Simulation summary

DFT-PBEsol gives a Cᵢ⁰ center in Sr₃Pt₄Zn₄ (space group I-42m) (33-atom host supercell) a density of states within about 0.4 eV of the Fermi energy of 0.374 states/eV per atom.

r2SCAN+SOC predicts that a V_Pt⁰ center (site 1 of 4) in Sc₂Pt₉Zn (space group P4/mmm) (24-atom host supercell) has a density of states within about 0.4 eV of the Fermi energy of 0.688 states/eV per atom.

optB88-vdW predicts that a V_Ga⁰ center in AgCu₂GaS₄ (space group Pmn2₁) (32-atom host supercell) has a density of states within about 0.4 eV of the Fermi energy of 0.662 states/eV per atom.

DFT-PBEsol gives Mg₃La₂YAg₃ (space group Amm2) a density of states within about 0.4 eV of the Fermi energy of 0.929 states/eV per atom.

DFT (r2SCAN) gives FeCoNi₃ (space group P3m1) a density of states within about 0.4 eV of the Fermi energy of 0.929 states/eV per atom, a spin polarisation near the Fermi level of -71.03 % and a largest on-site spin moment of 2.772 Bohr magnetons.

r2SCAN+rVV10 gives BaLaZr2N5 (space group P4/mmm) a density of states within about 0.4 eV of the Fermi energy of 0.567 states/eV per atom.

hybrid DFT (HSE06) predicts that Pt₅Ni₃Ge₇Si (space group Pm) has a density of states within about 0.4 eV of the Fermi energy of 0.223 states/eV per atom.

DFT-PBEsol predicts that Cd4LaGd3Pd8 (space group Pm-3m) has a density of states within about 0.4 eV of the Fermi energy of 0.571 states/eV per atom, a spin polarisation near the Fermi level of -3.24 % and a largest on-site spin moment of 6.819 Bohr magnetons.

r2SCAN+D3(BJ)-ATM predicts that Pt5S5Se3Te2 (space group P3m1) has a density of states within about 0.4 eV of the Fermi energy of 0.240 states/eV per atom.

HISS predicts that Ti₂WTa₂C₅ (space group R3m) has a density of states within about 0.4 eV of the Fermi energy of 0.229 states/eV per atom.

DFT-PBEsol predicts that Ti3Cu4Si2 (space group P-62m) has a density of states within about 0.4 eV of the Fermi energy of 0.510 states/eV per atom.

rVV10 gives a Ti_V⁰ center in Hf₂TiV₂S₁₀ (space group P-3m1) (45-atom host supercell) a density of states within about 0.4 eV of the Fermi energy of 0.363 states/eV per atom, a spin polarisation near the Fermi level of 64.45 %, a M_tot per cell of 5.035 Bohr magnetons and a largest on-site spin moment of 1.133 Bohr magnetons.